Simulation summary

crystal, symmetry, functional, result
Eu₂GeMoO₈, I-4, DFT (r2SCAN), mh (∥ ab) 3.7 m_e; c-axis hole effective mass 24 m_e
K₃Sc₃NpS₈, R-3m, r²SCAN+rVV10, mh (∥ ab) 8.4 m_e; c-axis hole effective mass 8.1 m_e
C₁₆H₁₁F₃O, P-1, r²SCAN+rVV10, effective hole mass at 12 degrees from the direction perpendicular to the a–c plane 15 m_e
RbFe₂Cl₆, C2, r²SCAN+U+rVV10, c-axis hole effective mass 6.3 m_e
KAl3Ge2O9, P63/mmc, DFT (r2SCAN), mh (∥ ab) 4.5 m_e; c-axis hole effective mass 10 m_e
BaCa₂WN₄, Pmn2₁, DFT (r2SCAN), mh* (∥ a) 0.89 m_e; c-axis hole effective mass 4.4 m_e; hole effective mass along the b axis 9.9 m_e
KLuTe₂, R-3m, r²SCAN+rVV10, mh (∥ ab) 0.35 m_e; c-axis hole effective mass 2.4 m_e
C₁₃H₁₂Cl₂N₂OZn, P-1, r²SCAN+rVV10, hole effective mass along the b axis 2.8 m_e; hole effective mass mh* at 3° from [001] 18 m_e
K₂Sc₂USe₆, C2/m, r²SCAN+rVV10, hole effective mass along the b axis 3.4 m_e; mh* (∥ a) 3.6 m_e
BaGa2O4, Ama2, DFT (r2SCAN), mh* (∥ a) 1.8 m_e; hole effective mass along the b axis 3.1 m_e; c-axis hole effective mass 8.9 m_e
Li₃Ca₂TaS₆, C2/m, DFT (r2SCAN), hole effective mass at 4° from the c* axis 0.40 m_e; hole effective mass along the b axis 2.4 m_e; hole effective mass mh* at 4° from [100] 2.7 m_e
Cs₂TcBr₅Cl, I4mm, r²SCAN+rVV10, mh (∥ ab) 1.9 m_e; c-axis hole effective mass 5.8 m_e
Ba₂ErInS₅, Cmc2₁, r²SCAN+rVV10, hole effective mass along the b axis 0.71 m_e; c-axis hole effective mass 2.9 m_e; mh* (∥ a) 3.3 m_e
CsNpGeI₆, C2, r²SCAN+rVV10, hole effective mass at 8° from the normal to the bc plane 33 m_e
Ag3PbF7, Cm, DFT (r2SCAN), mh* (∥ a) 4.6 m_e; hole effective mass along the b axis 32 m_e; mh* (⊥ ab plane) 34 m_e
CsMoBr₆, C2/c, r²SCAN+U+rVV10, hole effective mass at 2° from the normal to the bc plane 4.3 m_e; hole mass transverse to that direction 2.3 m_e
K2CuSbCl6, P1, r²SCAN+rVV10, hole effective mass mh* at 9° to the [101] axis 1.5 m_e; hole effective mass mh* at 21° to the [10−1] axis 9.4 m_e; effective hole mass at 17 degrees from the direction perpendicular to the a–c plane 9.5 m_e
ZrNb₆Cl₁₈, R-3, r²SCAN+rVV10, mh (∥ ab) 15 m_e; c-axis hole effective mass 6.4 m_e
Cs₂Ge₂Se₅, C2/c, r²SCAN+rVV10, hole effective mass mh* at 7° from [100] 2.8 m_e; hole effective mass along the b axis 3.5 m_e; hole effective mass at 7° from the c* axis 12 m_e
SiSeS, Ima2, r²SCAN+rVV10, mh* (∥ a) 1.2 m_e; hole effective mass along the b axis 1.8 m_e; c-axis hole effective mass 7.0 m_e
K₃AcPu₂O₉, P3m1, DFT (r2SCAN), mh (∥ ab) 16 m_e
Pb4Zn2Si3O11(SO4), P21, DFT (r2SCAN), hole effective mass mh* at 20° to the [101] axis 1.7 m_e; hole effective mass mh* at 13° to the [10−1] axis 1.9 m_e; hole effective mass along the b axis 4.7 m_e
Ti₈O₁₃, R-3, r²SCAN+U, mh (∥ ab) 34 m_e
SrMnO₂Cl, Cmcm, r²SCAN+U, c-axis hole effective mass 1.9 m_e; mh* (∥ a) 33 m_e